Calculated properties

compound	symmetry	theory	calculated band-gap energy with spin-orbit effects included [eV]
AlGaAs2	P-4m2	dielectric-dependent hybrid r2SCAN	1.88